Simulation summary

Formula & Symmetry & Theory & Calculated dE_g/d ln V [eV] & Bandgap shift per unit pressure [meV per GPa] & Calculated direct-gap volume deformation potential a$_{V}$ [eV] \\
\hline
Au2 Ba1 Se2 & C2/m & r²SCAN+rVV10 & 2.99 & -59.9 & 2.99 \\
Ca1 Cu2 S2 & P$\bar{3}$m1 & r²SCAN & -4.34 & 52.0 & -4.34 \\